compound; symmetry; functional; orientationally averaged effective hole mass (harmonic average) [m_0]
HHgOF; Pnma; vdW-DF-cx; 1.445